{"formula": "gaseous SnFI2⁻", "case": "singlet, anion of: fluorodiiodotin", "xc": "ωB97X-D3(BJ)", "distance between Sn and F [Å]": 1.987, "Sn–I distance (center to ligand) [Å]": 2.802, "θ_min(F–Sn–I) [°]": 95, "∠(F–Sn–I)_max [°]": 96, "iodine–tin–iodine angle [°]": 97}